trigonal PdKCsC₂ (P3m1) / MS2 / calculated lowest direct bandgap: 1.715 eV
CuAu-ordered InCuS₂, (100)-plane biaxial strain: +3% / TPSSh / calculated lowest direct bandgap: 0.592 eV / strain-induced change in total energy: 12.78 meV atom⁻¹ / direction-averaged in-plane stress σip (positive for tension): 3.500 GPa; vs lab value: unstrained InCuS2 (chalcopyrite, I-42d): band gap 1.5 eV
orthorhombic HfSiGe₂O₈ (Cmmm), with the lattice vectors of HfTiGe₂O₈ / LDA / calculated lowest direct bandgap: 1.691 eV
monoclinic BiCuSrTe₃ (P2₁/m), with the lattice vectors of BaCuBiTe₃ / PBEsol / calculated lowest direct bandgap: 0.457 eV
triclinic GaHgBr₄ (P1̄) / B1WC / calculated lowest direct bandgap: 3.591 eV
trigonal ZrTlLiF₆ (P312), (0001)-plane biaxial strain: -1.5% / PBEsol0 / calculated lowest direct bandgap: 7.585 eV
monoclinic HfRb₂F₄Cl₂ (C2/m) / HSE06 / calculated lowest direct bandgap: 7.340 eV / Hill-averaged shear modulus GH: 7.95 GPa / aggregate Young's modulus Y (VRH): 20.07 GPa / Voigt-Reuss-Hill Poisson ratio ν_VRH: 0.262 / polycrystalline longitudinal elastic wave velocity vl: 2.525 km/s / aggregate shear-wave velocity VS: 1.433 km/s
rhombohedral GaS (R3m) / rev-vdW-DF2 / calculated lowest direct bandgap: 1.430 eV; vs lab value: GaS (hexagonal layered, P63/mmc): smallest direct gap 3.1 eV
trigonal Cd₃MgS₄ (P3m1), ε_[0001] = -1.5%, uniaxial / PBEsol / calculated lowest direct bandgap: 1.472 eV
trigonal AlAsSiSe (P3m1) / PBEsol+D3(BJ) / calculated lowest direct bandgap: 1.233 eV
rhombohedral Sc₂CF₂ (R3̄m) / HSE06+D3 / calculated lowest direct bandgap: 2.407 eV
Sb2O3 (P21/c), -2.4% biaxial strain in the (010) plane / HSE06+D3(BJ) / calculated lowest direct bandgap: 3.504 eV / strain-induced change in total energy: 6.067 meV atom⁻¹ / direction-averaged in-plane stress σip (positive for tension): -2.462 GPa; vs lab value: unstrained Sb2O3 (orthorhombic, Pccn): optical gap 3.3 eV